DFT results

Formula; Symmetry; System; Theory; Remark; Result; experiment
KCo2As2; I4/mmm; -; r²SCAN+rVV10; -; formation energy -0.37 eV/atom; -
BiU2ON; I-4m2; -; r²SCAN; -; magnetic moment 0.80 μB/atom; -
Cu2MgSnSe4; I-42m; -; r²SCAN; -; formation energy -0.62 eV/atom; -
monoclinic Cu6Sn5; -; -; r²SCAN; -; "density 8.33 g/cm³; energy above competing phases 19 meV/atom; cohesive energy 3.59 eV/atom; states at Fermi level 0.30 per eV per atom"; Cu6Sn5 (phase not stated): density = 8.28 g/cm³ (298 K)
Li2Mn3Si2O8; P1; -; r²SCAN+U; -; formation energy -2.53 eV/atom; -
HgZnSi2P4; I-4; -; r²SCAN; -; volume 20.0 Å³/atom; -
anilite (Cu7S4); -; -; r²SCAN; metallic, and in good metals electrons carry most of the heat; "Debye mean of the sound speeds 1.96 km/s; highest sound speed in any direction 4.90 km/s; lowest sound speed in any direction 1.19 km/s; acoustic impedance of a polycrystal 25.5 MRayl; least lattice thermal conductivity at 300 K by Cahill's model 0.67 W/(m K)"; -
CaCu6In6(013); Immm; -; r²SCAN; -; surface energy 0.98 J/m2; -
DyFe2Si2; I4/mmm; (001) surface; r²SCAN; -; work function 2.55 eV; -
NaIn2Ga; Pnma; -; r²SCAN+rVV10; -; volume 23.6 Å³/atom; -
Ca2Ge; Pnma; gap: own, wavelength: 589, thickness: 500; r²SCAN; -; theoretical Kane energy of the transition across the least direct gap 0.00 eV; -
LaRhCu; Pnma; -; r²SCAN; -; "density 8.65 g/cm³; energy above competing phases 85 meV/atom; cohesive energy 4.90 eV/atom; states at Fermi level 0.38 per eV per atom"; -
NiHfF6; R-3; -; r²SCAN+U; -; "density 5.15 g/cm³; energy above competing phases 13 meV/atom"; -
orthorhombic LaGaO3; Pnma; temperature: 300; HSE; -; lattice thermal conductivity along c at 300 K by the Boltzmann equation in HSE06 5.65 W/(m K); -
BaCuScSe3; Cmcm; -; r²SCAN; -; volume 24.1 Å³/atom; -
Sc10Ge3Te3; P-62m; -; r²SCAN; -; "shear modulus 50 GPa; Young's modulus 125 GPa"; -
Ca3Ga2P4; C2/c; -; r²SCAN's bands fitted to HSE06's (with spin-orbit coupling); -; band gap of the bands used, in HSE06 with spin-orbit coupling 1.66 eV; -
CuHg2AlSe4; I-42m; -; HSE; -; theoretical least direct gap 0.87 eV; -
(XeF2)(N2O4); P-1; -; optB86b-vdW; -; volume 16.1 Å³/atom; -
Hg3BeSe4; P-43m; -; r²SCAN; -; "density 7.44 g/cm³; energy above competing phases 44 meV/atom; cohesive energy 2.30 eV/atom"; -
Sc3Ni2Zn9; Immm; -; r²SCAN; -; magnetic moment 0.00 μB/atom; -
ordered Sr0.5Ca0.5Cd2; P6/mmm; -; r²SCAN; -; volume 27.9 Å³/atom; -
BaSeF; Cmce; -; r²SCAN; -; "density 5.08 g/cm³; energy above competing phases 17 meV/atom; cohesive energy 4.71 eV/atom"; -
Ta5Ga3B; P63/mcm; -; r²SCAN; -; "shear modulus 141 GPa; Young's modulus 345 GPa"; -
ZrSnSe4; Imm2; -; strained cells' stresses (r²SCAN+rVV10); -; longitudinal modulus, as AMSET was given it 49 GPa; -
Ag2HgSiTe2Se2(100); C2; -; r²SCAN; -; surface energy 0.21 J/m2; -
Ca3V2Si3O12; Ia-3d; -; r²SCAN+U; -; formation energy -3.19 eV/atom; -
HgS; P63mc; -; Boltzmann equation in the hybrid HSE06; -; "share of the lattice thermal conductivity that is tunnelling between modes at 300 K by the Boltzmann equation in HSE06 11.45 %; mean width of the phonons, as a share of their frequency, at 300 K by the Boltzmann equation in HSE06 6.70 %"; -
ordered PbSe0.75S0.25; P4/mmm; -; r²SCAN+rVV10; -; "shear modulus 31 GPa; Young's modulus 78 GPa"; -
Hg2CdSe2S; Cmc21; -; r²SCAN; -; "electron-phonon coupling λ with 0.05 holes per atom in r2SCAN 0.156; logarithmic mean energy of the phonons that couple with 0.05 holes per atom in r2SCAN 5.5 meV; superconducting temperature by anisotropic theory with 0.05 holes per atom in r2SCAN 0.0 K; superconducting temperature with 0.05 holes per atom in r2SCAN 0.0 K"; -
Ag2PtF6; P-31m; -; r²SCAN; -; magnetic moment 0.00 μB/atom; -
W3O8; Pbam; -; r²SCAN+U; -; magnetic moment 0.00 μB/atom; -